the gas-phase protolysis SiH(CH3)(OH)2 + H2O → SiH(OH)3 + CH4 / ωB97X-D3(BJ) / Si–C interatomic distance for the bond that reacts in the first reactant: 1.85 Å / Mayer bond index for the Si-C bond that reacts in the first reactant: 1.12 / Hirshfeld charge q_Si in reactant 1: 0.46 e / R_H–O (reacting bond in reactant 2): 0.96 Å / Mayer bond order of the reacting H-O bond in the second reactant: 1.00
reaction of SiH(CH₃)₂(OH) with H₂O to form SiH(CH₃)(OH)₂ and CH₄ in the gas phase / ωB97X-D3(BJ) / Si–C interatomic distance for the bond that reacts in the first reactant: 1.86 Å / Mayer bond index for the Si-C bond that reacts in the first reactant: 1.12 / Hirshfeld charge q_Si in reactant 1: 0.41 e / R_H–O (reacting bond in reactant 2): 0.96 Å / Mayer bond order of the reacting H-O bond in the second reactant: 1.00
reaction of SiCl(CH₃)₃ with PH₃ to form CH₃SiCl(CH₃)PH₂ and CH₄ in the gas phase / ωB97X-D3(BJ) / Si–C interatomic distance for the bond that reacts in the first reactant: 1.86 Å / Mayer bond index for the Si-C bond that reacts in the first reactant: 1.15 / Hirshfeld charge q_Si in reactant 1: 0.39 e / R_H–P (reacting bond in reactant 2): 1.42 Å / Mayer bond order of the reacting H-P bond in the second reactant: 0.98
transition state of the gas-phase ligand exchange SiH2(CH3)2 + SiH4 → SiH3CH3 + SiH3CH3, singlet pathway / ωB97X-D3(BJ) / r_Si–C (breaking bond): 2.14 Å / Mayer bond order (MBO) of the Si–C bond being broken: 0.57 / r_Si–H (breaking bond): 1.68 Å / Mayer bond order (MBO) of the Si–H bond being broken: 0.45 / d(Si–H) of the forming bond: 1.69 Å / Mayer bond order of the incipient Si···H bond: 0.42